First-principles data

## orthorhombic RaOs2O6 (radium osmium oxide) (P2_12_12_1, no. 19)
r2SCAN results
largest local moment: 1.14 μB
saturation magnetization: 0.00 T